Simulation summary

compound; symmetry; system; method; remark; lowest stable charge [e]
4H-SiC; P63mc; Pd on C's site, on the 2b site with 4 Si neighbours at a mean 1.88 Å; HSE; a charge may not be stable; -1
HfZrO4; P-1; interstitial F, an ordered alloy; r²SCAN with HSE06 band edges; a lower state may be missing; -1